Simulation summary

Task: estimate the BLYP result for the point defect Ge<sub>Si</sub> (4-fold site) in strontium copper zinc silicide (Sr<sub>2</sub>Cu<sub>4</sub>ZnSi<sub>3</sub>) (C222) (1/9 substitution) (remark: doubtful: it includes the strain energy of another functional's geometry).
Answer: energy of substitution -0.16 eV

Q: What does rev-vdW-DF2 give for Mg substituting for Sc (3-fold site) in Sc3P (Pnma) (1 in 24) (remark: doubtful: it includes the strain energy of another functional's geometry)?
A: The energy of substitution is 0.75 eV.